Crystal, Symmetry, Functional, Remark, Energy of mixing from S and Te in the P3221 structure [meV/atom]
TeS2, C2, r2SCAN+D3(BJ), doubtful: the cell and its end members may not have kept one structure, 25.87